O vacancy near the interface of amorphous Al₂O₃ on monolayer WSe₂, interface 1, depth 4.8 Å into a-Al₂O₃, 3 aluminum neighbors by HISS (remark: one site in one model; includes a wider rearrangement of the stack; a lower structure may be missing; the same calculation in HSE06 missed its lab check) -> thermodynamic charge transition level ε(+2/0) relative to the valence band maximum of monolayer WSe₂ 1.32 eV